Simulation summary

* Ge4Se3S (P-1), K_Ge center, ordered alloy, Wyckoff position 2i with 1 S and 2 Se neighbors at an average distance of 2.53 Å: DD-RSH-CAM distance from the K atom to its nearest neighbour, S (charge -1) 3.07 Å, displacement of the K atom from the lattice site (charge -1) 0.52 Å